compound & space group & method & nearest neighbours (Mn–F) [Å] & nearest neighbours (Sn–F) [Å] \\
\hline
Mn2SnF6 & C2/m & r2SCAN+U & 2.07 & 2.39 \\